Computed values

WGa2B2 (#44) by PBE → theoretical density 8.908 g/cc, mean nearest-neighbour distance 2.048 Å, unit-cell parameter a 3.239 Å, unit-cell edge length b 7.111 Å, unit-cell parameter c 5.583 Å, average of the 10 shortest interatomic distances from the W site 2.533 Å